First-principles data

crystal; case; method; remark; result
adsorbed AlH2Cl → adsorbed AlH2 + adsorbed Cl on θ-CuAl2(101) with Al/Cu termination; -; optB88-vdW//rev-vdW-DF2; this method puts whole depositions too far uphill; ΔE of reaction with adsorbates at infinite separation 0.11 eV
elementary step CH3OH* → CH3* + OH* on the Mo(110) surface precovered by acetylacetonate (2.3 per nm²); 1.75 nm² cell, acac: acetylacetonate; optB88-vdW//rev-vdW-DF2; "not checked against measurements; the layer rearranges into a lower form than its reference; the layer has a lower arrangement that the search missed"; ΔE of reaction with adsorbates at infinite separation -1.69 eV
the reaction Ru(cyclo[CH2CHCHCHCHCH])(PhEt)* → Ru(PhEt)* + cyclo[CH2CHCHCHCHCH]* on Ru(10-11); PhEt: ethylbenzene; optB88-vdW//rev-vdW-DF2; "this method puts whole depositions too far uphill; an adsorbate's ring lies on the surface, and has nearly left its metal"; ΔE of reaction with adsorbates at infinite separation -0.28 eV
5-fold site of α-AlF3(01-12); "ligand transfer F* + TiCl4 → Cl* + TiFCl3, which hands Cl to a top Al atom (originally bonded to 5 F; already with 1 Cl in place of as many F), periodic surface cell, 1.92 nm² in area"; HSE06-D3(BJ)//r2SCAN+rVV10; "not checked against measurements; other bonds change too; the ligand ends on another atom"; energy change of reaction, separated reactants to products after desorption 0.10 eV
β-Si3N4(0001) with 6.0 NH2 and 6.0 NH per nm²; "etch step (*N)2SiF2 + HCl(g) + NH3(g) → (*N)SiClF2 + *NH + NH3(g) (HCl breaking the Si-N back bond, with NH3 as the proton's relay; once the site has reacted with 1 HF; the site also has a dative bond to *NH2), 1.50 nm² cell"; RPBE//r2SCAN+rVV10; "not checked against measurements; other bonds change too"; "ΣE(isolated products) − ΣE(isolated reactants) -0.59 eV; overall reaction energy at the best site identified (reactants and products both separated) -0.93 eV; E(adsorbed products) − E(separated reactants) 0.04 eV"
OH-terminated α-cristobalite SiO2(101) with 4.9 OH nm⁻² as single silanols; "reaction O-W(NtBu)2(NMe2)* → O-WH(NtBu)2* + MeN=CH2 (β-hydride elimination; following O-H* + W(NtBu)2(NMe2)2 → O-W(NtBu)2(NMe2)* + HNMe2; the grafted W is bonded to one O of the surface), simulation box cross-sectional area: 1.63 nm2"; RPBE//r2SCAN+rVV10; not checked against measurements; "energy of the separated products relative to the initial state 1.48 eV; energy change to the adsorbed products, before desorption 1.77 eV; energy change on desorption of the product molecule (adsorbed → gas) -0.29 eV"
H-containing amorphous SiBCN (8 at.% H, simulated as Si28B24N54C8H10); reaction Si-N + HBr → Si-Br + H-N of one molecule with one Si-N bond, at one 1.66 Å bond picked as typical, with the attacked Si bonded to 3 N and 1 C, and the leaving N to 1 B and 1 Si at an angle of 144° to the bond; r2SCAN+rVV10; "this method missed its lab check on reaction energies; the glass is a bond-switching model; other bonds change too; this glass's gap and easiest reactions may be those of defects; the molecule splits at another bond first; the attacked bond doesn't fully break"; reaction energy ΔE referenced to the isolated molecule and the bare glass, negative if favorable 2.58 eV
Si(110), with one F on each top Si atom; etch step Br(g) → Br (on its neighbour Si), with the surface's Si-Si parted (the first reaction of Br• near the Si-Si chain bond of (*Si)(*SiF)2SiF), 1.25 nm² cell; rev-vdW-DF2//r2SCAN+rVV10; "not checked against measurements; without the halogen atom's spin-orbit coupling"; ΔE from the separated reactants to the product -1.21 eV
GaN(0001) with 75 % F coverage relative to top-layer Ga; etch step *GaF + HCl(g) → *GaF-Cl + H (on 1 N), where Cl is shared with Ga (HCl splitting its H-Cl bond), initial bond lengths at one Ga site: Ga–F 1.77 Å, Ga–N 1.95, 1.97, 1.97 Å, cell area 1.05 nm²; r2SCAN+rVV10; "not checked against measurements; other bonds change too; the polar slab has an unscreened field"; ΔE from the separated reactants to the product -1.10 eV
a-WO3; reaction W-O + H2O → W-OH + H-O of one molecule with one W-O bond, for one 2.06 Å W–O bond chosen for its low-energy transition state, attacked W coordinated by 6 O, leaving O by 2 W, W–O–W angle 105°; PBE0-D3(BJ) on r2SCAN+rVV10 geometries; "the same calculation in r2SCAN+rVV10 missed its lab check on reaction energies; a learned potential made the glass; other bonds change too; its cells are open ones, with large voids; the search is unsure in glasses with a metal; the molecule falls apart with no barrier; includes a lasting rearrangement of the glass"; reaction energy ΔE referenced to the isolated molecule and the bare glass, negative if favorable -0.47 eV
CCHCHCHCO* → CHCHCHC* + CO* on Ir(100); -; RPBE//rev-vdW-DF2; not checked against measurements; ΔE of reaction with adsorbates at infinite separation -1.16 eV
reaction Rh(CH2CHCH2)* → Rh* + CH2CHCH2* on Al/Rh-terminated RhAl(110) precovered with 3.0 Cl per nm²; slab area 1.01 × 10⁻¹⁴ cm² per cell; r2SCAN+rVV10//rev-vdW-DF2; "this method puts whole depositions too far uphill; the layer rearranges into a higher form than its reference, and a lower one may exist"; ΔE of reaction with adsorbates at infinite separation 0.13 eV
decomposition of SiH3Cl* to SiH2Cl* + H* over Ni/Si-terminated NiSi(111) in the presence of preadsorbed atomic chlorine (6.9 atoms/nm²); slab area 1.16 × 10⁻¹⁴ cm² per cell; r2SCAN+rVV10//rev-vdW-DF2; "not checked against measurements; the layer rearranges into a higher form than its reference, and a lower one may exist"; ΔE of reaction with adsorbates at infinite separation -0.29 eV
fluorinated (111) surface of cubic bixbyite In2O3, 3.4 F atoms/nm²; ligand transfer F* + SiCl3(CH3) → Cl* + SiFCl2(CH3), which hands Cl to a top In atom (originally bonded to 3 O and 3 F), periodic surface cell, 1.78 nm² in area; HSE06-D3(BJ)//r2SCAN+rVV10; not checked against measurements; "energy change of reaction, separated reactants to products after desorption -0.99 eV; reaction energy to the adsorbed products, referenced to the separated reactants, excluding desorption -1.65 eV; energy of the desorbed gaseous product relative to its adsorbed state 0.66 eV"
the reaction AlH3Cl* + NiCl* → AlH2Cl* + NiHCl* on Al-terminated NiAl(100); -; r2SCAN+rVV10//rev-vdW-DF2; this method puts whole depositions too far uphill; ΔE of reaction with adsorbates at infinite separation -0.25 eV
chd ligand loss on Rh(100) (RhO(chd)* → RhO* + chd*); chd: 1,3-cyclohexadiene; optB88-vdW//rev-vdW-DF2; this method puts whole depositions too far uphill; ΔE of reaction with adsorbates at infinite separation -0.04 eV